Simulation summary

crystal, case, method, remark, Gibbs energy barrier at 25 °C (largest rise from the reactants or any minimum reached first) [kJ/mol], "log10 of the Eyring rate per bond in s⁻¹ (25 °C, 1 mol/L of etchant)"
wet-etch step in which aqueous HF2⁻ breaks the Ge-Si bond of the SiGe cluster model Ge(OH)3-SiH3, "3 further explicit waters, etchant at 1 mol/L, associative path", LC-ωPBE-D3(BJ)/SMD//B3LYP-D4, this method missed its lab check; ωB97M-V's barriers for Ge and SiGe are far above those from measured etch rates, 168.2, -16.7